{"formula": "Mn2PtRh", "sg": "Fm-3m", "xc": "r2SCAN", "density ρ [g cm⁻³]": 11.73, "atomisation energy per atom [eV/atom]": 4.99}
{"formula": "HfOSe", "sg": "R-3m", "xc": "r2SCAN+rVV10", "heat of formation [eV/atom]": -2.63}
{"formula": "S2TlY", "sg": "P6_3/mmc", "xc": "HSE06", "theoretical lowest direct bandgap [eV]": 3.13, "density ρ [g cm⁻³]": 5.65}
{"formula": "B8BaNd", "sg": "Cmmm", "xc": "PBE", "incompressibility [GPa]": 149}
{"formula": "MnPdI", "sg": "R3m", "xc": "r2SCAN+rVV10", "heat of formation [eV/atom]": -0.01}
{"formula": "CoMgY2", "sg": "Pmn2_1", "xc": "PBE", "heat of formation [eV/atom]": -0.05}
{"formula": "CrO", "sg": "P4_2/m", "xc": "r2SCAN+U", "density ρ [g cm⁻³]": 5.14, "energy relative to competing phases [meV/atom]": 149}
{"formula": "PRhSe", "sg": "Pca2_1", "xc": "PBE", "density ρ [g cm⁻³]": 7.04, "energy relative to competing phases [meV/atom]": -104, "atomisation energy per atom [eV/atom]": 4.61, "observed": "PRhSe (pyrite-type derivative): density 7.26 g/cm³ (298 K, ordered, X-ray density)"}
{"formula": "HfO4Sn", "sg": "I4_1/a", "xc": "r2SCANh", "theoretical bandgap energy [eV]": 4.80}
{"formula": "GaIrLiNb", "sg": "F-43m", "xc": "r2SCAN", "heat of formation [eV/atom]": -0.67}
{"formula": "LiGeI3", "sg": "R3m", "xc": "r2SCAN+D4", "heat of formation [eV/atom]": -0.69}
{"formula": "Ba2GaScTe5", "sg": "Cmc2_1", "xc": "HSE06 under pressure (with r2SCAN+rVV10's cells and pressures)", "HSE06 volume deformation potential of the minimum direct band gap [eV]": 1.88}
{"formula": "IMnO6Tl", "sg": "P312", "xc": "r2SCAN", "shear modulus of elasticity [GPa]": 29, "modulus of elasticity in tension [GPa]": 75}
{"formula": "BNi2Zn", "sg": "Amm2", "xc": "r2SCAN", "heat of formation [eV/atom]": -0.19}
{"formula": "La5Rh3Sb2", "sg": "I2_13", "case": "no spin", "xc": "r2SCAN", "density ρ [g cm⁻³]": 7.89, "atomisation energy per atom [eV/atom]": 5.05, "Fermi-level density of states [per eV per atom]": 0.49}
{"formula": "Co2CuO4", "sg": "I4_1/amd", "xc": "r2SCANh", "heat of formation [eV/atom]": -1.25}